DFT (PBEsol) gives RuTa<sub>3</sub> (Pm-3n) (on the lattice of Mo3Ru) a phonon-limited resistivity at 300 K of 18 μΩ cm. r2SCAN meta-GGA gives PtAu (P-3m1) a phonon-limited resistivity at 300 K of 12 μΩ cm. In the lab, Au0.5Pt0.5 (alloy) shows a resistivity of 43.5 μΩ cm (quenched single-phase solid solution, approximate maximum near 50% Au). DFT (PBEsol) gives Cd2InN (R-3m) a phonon-limited resistivity at 300 K of 40 μΩ cm.